Calculated properties

## a-InGaZnO (In:Ga:Zn = 3:2:1), Zn atom (bonded to 4 O at 1.98 to 2.07 Å), defect-free, quenched sample 8
HSE06 on r²SCAN geometries results
remark: such values missed their lab check; a learned potential made the glass
quadrupole coupling C_Q of ⁶⁷Zn: 19.7 MHz